r2SCAN predicts that Co5Ir (C2/m) (remark: metallic, and in good metals electrons carry most of the heat) has a Pugh's ductility index (B/G) of 2.09, a longitudinal acoustic velocity of 5.53 km s⁻¹, a transverse wave speed cT of 2.99 km s⁻¹, a mean sound velocity vm of 3.34 km s⁻¹, a θ_Debye of 438 K and an amorphous limit of the lattice thermal conductivity of 1.2 W/m-K.
r2SCAN gives La3CuGe (C2/m) a V/N of 29.3 Å3/atom.
r2SCAN gives YPd7 (Fm-3m) an enthalpy of formation of -0.45 eV atom⁻¹.
r2SCAN gives PbCu2GeS4 (I-42m) a 6s orbital population per Pb atom (occupied states) of 2.0, a mean energy of the filled lead 6s states measured from the valence band edge of -7.86 eV, a 6p orbital population per Pb atom (occupied states) of 1.5, a 3d orbital population per Cu atom (occupied states) of 9.8, a mean energy of the filled copper 3d states measured from the valence band edge of -1.84 eV and a 4s orbital population per Ge atom (occupied states) of 1.2.
r2SCAN predicts that Ca2Pt2Si3 (Cmcm) has an absorptive part ε2 of the interband dielectric function averaged from 800 to 2500 nm of 18.
r2SCAN predicts that PdIn2 (Fddd) has an enthalpy of formation of -0.45 eV atom⁻¹.
r2SCAN predicts that La3MnFe8 (R3m) has a local magnetic moment on Mn of 3.95 Bohr magnetons.
r2SCAN predicts that Ir4PdIn5 (P4/mmm) has a perceptual lightness L* of 74, a CIELAB a* of 3, a CIELAB b* of 4 and a chroma (C*ab) of 5.